Crystal	Symmetry	System	Method	Remark	Nearest-neighbor distance of Mg at the dislocation core, charge state +1 [Å]	Löwdin charge on Mg at the dislocation core in charge state +1 [e]	Hirshfeld μ(Mg), core site, charge state +1 [μB]	Separation between the most favourable binding site and the centre of the dislocation core in charge state +1 [Å]	Voronoi excess volume, before segregation, of its most favourable core site at charge +1 [%]
Si	Fd-3m	interstitial Mg at the Lomer edge dislocation, Burgers vector 1/2⟨110⟩, line along ⟨110⟩, glide plane (001), core structure: 5/7 ring, one defect per 15.4 Å of line	r2SCAN meta-GGA	the crystal between the cell's cores is strongly sheared	2.76	1.43	0.12	1.2	9.2